First-principles data

Ta<sub>Hf</sub> in hexagonal HfNi<sub>3</sub> intermetallic [P6<sub>3</sub>/mmc, #194] (1 in 6) was studied in PBE, where its density of states within about 0.4 eV of the Fermi energy equals 0.381 states/eV per atom.
A neutral Pt vacancy (next to 6 In and 3 Y) in YPtIn [P31m] (27-atom cell) was studied in r2SCAN, where its density of states within about 0.4 eV of the Fermi energy equals 0.539 states/eV per atom.
Within LDA, rock-salt tin arsenide is found to have a density of states within about 0.4 eV of the Fermi energy of 0.341 states/eV per atom.
Within r2SCAN, As substituting for Ge in Si6C5Ge [P1] (1 in 4) is found to have a density of states within about 0.4 eV of the Fermi energy of 0.093 states/eV per atom.
V<sub>Ti</sub><sup>0</sup> in orthorhombic TiNbO<sub>4</sub> (titanium niobium oxide) [Cmmm, #65] (24-atom cell) was studied in LDA (remark: doubtful), where its density of states within about 0.4 eV of the Fermi energy equals 0.000 states/eV per atom.
Nb substituting for W (site 2 of 2) in TaW3Si8 [P4/mmm] (1 in 6) was studied in r2SCAN, where its density of states within about 0.4 eV of the Fermi energy equals 0.212 states/eV per atom.
B2 LiMg [Pm-3m] was studied in AM05, where its density of states within about 0.4 eV of the Fermi energy equals 0.413 states/eV per atom.
Within rSCAN, La<sub>Y</sub> in NaCl-type yttrium antimonide (1 in 16) is found to have a density of states within about 0.4 eV of the Fermi energy of 0.117 states/eV per atom.
Within PBEsol, V<sub>Os</sub><sup>0</sup> in hexagonal close-packed osmium (under +1.5% of biaxial strain in the (0001) plane, 36-atom cell) is found to have a density of states within about 0.4 eV of the Fermi energy of 0.649 states/eV per atom.
Nb<sub>Hf</sub> (site 2 of 2) in trigonal Hf<sub>2</sub>Zr<sub>3</sub>TaN<sub>6</sub> (hafnium zirconium tantalum nitride) [P3m1, #156] (25% Nb) was studied in PBEsol, where its density of states within about 0.4 eV of the Fermi energy equals 0.326 states/eV per atom.
hexagonal NaPt<sub>3</sub>B (sodium platinum boride) [P6/mmm, #191] was studied in AM05, where its density of states within about 0.4 eV of the Fermi energy equals 0.288 states/eV per atom.
Within rev-vdW-DF2, As<sub>Se</sub> (site 5 of 5) in monoclinic Pt<sub>4</sub>SSe<sub>7</sub> [Pm, #6] (7.14% As) is found to have a density of states within about 0.4 eV of the Fermi energy of 0.249 states/eV per atom.
Within GFN1-xTB (tight binding), Ga<sub>Si</sub> (site 1 of 2) in trigonal Ge<sub>3</sub>Si<sub>2</sub>C [P3m1, #156] (1 in 8) is found to have a density of states within about 0.4 eV of the Fermi energy of 0.174 states/eV per atom.
Within PBE, As<sub>Si</sub> in MnP-type nickel monosilicide (1 in 16) is found to have a density of states within about 0.4 eV of the Fermi energy of 0.313 states/eV per atom.
Within optB86b-vdW, monoclinic Ni<sub>3</sub>PdSiGe<sub>3</sub> [Pm, #6] is found to have a density of states within about 0.4 eV of the Fermi energy of 0.310 states/eV per atom.
Within PBEsol, Mn<sub>Cu</sub> in copper (1 in 27) is found to have a density of states within about 0.4 eV of the Fermi energy of 0.334 states/eV per atom, a near-E<sub>F</sub> spin polarization of -16.58 %, a net spin magnetic moment per cell of 3.604 μ_B and a largest atomic spin magnetic moment of 3.453 μ_B.
Within r2SCAN, rhombohedral Sn<sub>2</sub>Si<sub>2</sub>Ge<sub>3</sub>C [R3m, #160] is found to have a density of states within about 0.4 eV of the Fermi energy of 0.099 states/eV per atom.
Within PBEsol, V<sub>C</sub><sup>0</sup> in tetragonal Hf<sub>3</sub>C<sub>2</sub>N [I4/mmm, #139] (30-atom cell) is found to have a density of states within about 0.4 eV of the Fermi energy of 0.222 states/eV per atom.
hexagonal NbWSe<sub>4</sub> (niobium tungsten selenide) [P-6m2, #187] was studied in r2SCAN+rVV10, where its density of states within about 0.4 eV of the Fermi energy equals 0.374 states/eV per atom.
Ag<sub>Au</sub> in tetragonal AuGaAl intermetallic [I-4m2, #119] (under +4.5% of biaxial strain in the (001) plane, 12.5% Ag) was studied in PBEsol, where its density of states within about 0.4 eV of the Fermi energy equals 0.301 states/eV per atom.
Nb<sub>W</sub> in orthorhombic TaW<sub>2</sub> intermetallic [Fmmm, #69] (under -1.2% of biaxial strain in the (001) plane ({110} on the underlying cubic axes), 4.17% Nb) was studied in r2SCAN, where its density of states within about 0.4 eV of the Fermi energy equals 0.497 states/eV per atom.
V<sub>N</sub><sup>0</sup> in hexagonal tantalum mononitride [P6<sub>3</sub>/mmc, #194] (36-atom cell) was studied in PBE, where its density of states within about 0.4 eV of the Fermi energy equals 0.237 states/eV per atom.
Within PBEsol, HfNiAl [P-62m] is found to have a density of states within about 0.4 eV of the Fermi energy of 0.478 states/eV per atom.
Within r2SCAN, cubic AgPdAl<sub>2</sub> intermetallic [Fm-3m, #225] is found to have a density of states within about 0.4 eV of the Fermi energy of 0.194 states/eV per atom.
Al<sub>Rh</sub><sup>0</sup> in hexagonal Rh<sub>3</sub>Al intermetallic [P6<sub>3</sub>/mmc, #194] (24-atom cell) was studied in LDA, where its density of states within about 0.4 eV of the Fermi energy equals 0.969 states/eV per atom.
Within WC, rhombohedral Cd<sub>2</sub>SSe [R-3m, #166] is found to have a density of states within about 0.4 eV of the Fermi energy of 0.124 states/eV per atom.
As<sub>Sn</sub> in A15 niobium stannide (25% As) was studied in r2SCAN (remark: doubtful), where its density of states within about 0.4 eV of the Fermi energy equals 0.853 states/eV per atom.
Si<sub>Ni</sub><sup>0</sup> (site 1 of 2) in orthorhombic dinickel silicide [Pnma, #62] (24-atom cell) was studied in PBEsol, where its density of states within about 0.4 eV of the Fermi energy equals 0.406 states/eV per atom.
Within PBE, fcc Ca [Fm-3m] is found to have a density of states within about 0.4 eV of the Fermi energy of 1.091 states/eV per atom, a polarization-averaged intraband plasma energy of 4.582 eV and a ρ × λ (directional average) of 11.39 10⁻¹⁶ Ω m².
orthorhombic scandium monosulfide [Immm, #71] was studied in PBE+D2, where its density of states within about 0.4 eV of the Fermi energy equals 0.544 states/eV per atom.
PtFeCo3Ni3 [P4mm] (under -1.5% of biaxial strain in the (001) plane) was studied in PBE, where its density of states within about 0.4 eV of the Fermi energy equals 1.132 states/eV per atom, its near-E<sub>F</sub> spin polarization equals -55.35 % and its largest atomic spin magnetic moment equals 2.730 μ_B.
V<sub>Hf</sub><sup>0</sup> (site 1 of 2) in trigonal HfZrN<sub>2</sub> (hafnium zirconium nitride) [P-3m1, #164] (36-atom cell) was studied in PBEsol, where its density of states within about 0.4 eV of the Fermi energy equals 0.273 states/eV per atom.